## Fe₃Co₂ (P4/mmm)
DFT-HSE06 results
net moment: 2.5 μB per atom

## NiVO4 (C2/m), (001) surface, 12.0 Å film
r2SCAN+rVV10 results
net moment: 0.2 μB per atom